Calculated properties

| Crystal | System | Functional | Remark | Result |
|---|---|---|---|---|
| reaction SiH3SiH2SiH2* → SiH2SiH2* + SiH3* on Mo/Si-terminated tetragonal MoSi2(110) | - | rev-vdW-DF2 | this method missed its lab check; a bond is so stretched that an adsorbate may be little more than its pieces | activation barrier from the adsorbed reactant 0.41 eV |
| amorphous Ga-Zn-O with Ga:Zn = 2:1 | O atom (neighbours Ga at 1.85 Å (which has 4 O), Ga at 1.86 Å (4 O), Ga at 1.98 Å (4 O)), defect-free, quenched sample 7, 1 eV broadening, energy scale calibrated to ZnO's measured peak | r2SCAN with a full core hole | such values missed their lab check; a learned potential made the glass | onset of the O K-edge absorption (where the cross-section reaches 0.25 Mb) 532.91 eV; centroid of the O K-edge absorption (over 528 to 548 eV) 538.73 eV; peak energy of the O K-edge absorption (1st of 3 peaks) 534.8 eV; peak energy of the O K-edge absorption (2nd of 3 peaks) 538.6 eV; peak energy of the O K-edge absorption (3rd of 3 peaks) 545.0 eV |
| decomposition of chemisorbed or physisorbed HfH(NH)F to surface-bound HfH(NH) and F on Hf/N-terminated HfN(100) | - | rev-vdW-DF2 | this method puts whole depositions too far uphill | reaction energy (each species adsorbed separately) 0.47 eV |
| reactant complex of the gas-phase addition MoO2(acac)2 + BH3 → MoH(O)(BH2O)(acac)2 | singlet; acac: acetylacetonate | ωB97X-D3(BJ) | - | B-H distance (bond that the reaction breaks) 1.22 Å; B-H Mayer bond order (bond that the reaction breaks) 0.96; Mo-H distance (bond that the reaction forms) 3.48 Å; Mo-H Mayer bond order (bond that the reaction forms) 0.00; B-O distance (bond that the reaction forms) 1.58 Å; B-O Mayer bond order (bond that the reaction forms) 0.56 |
| gaseous Ir(MeCp)(C2H4)2 | name: bis(ethylene)(methylcyclopentadienyl)iridium | binary-encounter-Bethe (BEB) theory on G0W0 levels//ωB97X-D3(BJ) | not checked against measurements | total electron-impact ionization cross section at 8 eV 0.179 Å²; total electron-impact ionization cross section at 10 eV 1.66 Å²; total electron-impact ionization cross section at 12 eV 3.86 Å²; total electron-impact ionization cross section at 15 eV 7.97 Å²; total electron-impact ionization cross section at 20 eV 15.6 Å²; total electron-impact ionization cross section at 30 eV 26.2 Å² |
| Ge(111)–H (one H per surface Ge) after uptake of 14.4 O per nm² | reaction H2O(g) → O(surface) + H2(g), 1.25 nm² cell | HSE06//r2SCAN+rVV10 | r2SCAN+rVV10 missed its lab check on metals; a rebuilt layer, which a real surface needn't reach | mean reaction energy (from zero up to this coverage) 0.21 eV |
| amorphous In-Ga-O with In:Ga = 1:5 | Ga atom (bonded to 4 O; 3.85 Å from the defect) at an O vacancy holding two H (charge 0; as two H on metals; the missing O was bonded to 3 Ga; nearest metals Ga at 2.0 Å, Ga at 2.1 Å, Ga at 2.5 Å, Ga at 3.4 Å and In at 3.5 Å) | r2SCAN | not checked against measurements; a learned potential made the glass; with the core hole its sign may differ | initial-state Ga 1s binding-energy shift (relative to its element's mean in the defect-free film) 0.19 eV; initial-state Ga 1s binding-energy shift (relative to the same atom without the defect) -0.10 eV |
| non-crystalline GaF3 | top Ga atom (originally bonded to 5 F) carrying 1 PMe3, 1.39 nm² cell | r2SCAN+rVV10 | a state may be metastable; one site of one small amorphous model | Bader charge of the Ga atom 1.89 e; total Bader charge of the ligands 0.51 e; outward displacement of the Ga atom 0.24 Å; length of the Ga atom's shortest bond to the surface 1.85 Å; number of the Ga atom's remaining bonds to the surface 3 |